First-principles data

Ga5InSe4S2 (Cm, #8), (100)-plane biaxial strain: +3.6%, cell clamped out of plane; PBE+D3; direction-averaged hole mass mh (harmonic mean) 0.225 m_e
CdMgHF3 (Cmcm, #63), (001) in-plane biaxial strain of +0.5%; GLLB-SC (remark: doubtful); direction-averaged hole mass mh (harmonic mean) 1.662 m_e
TiSiC2 (P6_3mc, #186); GGA-PBEsol; direction-averaged hole mass mh (harmonic mean) 0.734 m_e
Mo4SSe5Te2 (Pm, #6), under uniaxial strain of -2.25% in the [010] direction; DFT-LDA; direction-averaged hole mass mh (harmonic mean) 1.165 m_e